Simulation summary

When N-Nb2O5 (space group C2/m) (+3% (100) biaxial strain) is calculated with HSE06, the effective mass of electrons is 0.67 m0. Measurements on unstrained Nb2O5 (phase not stated) find an electron mass of 3 m_e (density-of-states).

When CSe2 (space group Pnma) is calculated with rVV10, the computed minimum direct band gap is 1.916 eV.

We ran PBEsol on MnWC2 (space group P6_3/mmc) (constrained to the MnWN2 lattice) and found that its mean nearest-neighbour (NN) spacing is 2.078 Å and its average of the 6 shortest interatomic distances from the C site is 2.107 Å.

We ran PET-OMAD-S (machine-learned potential) on InGaAl5As7 (space group R3m) and found that its ΔE_f is -0.37 eV per atom.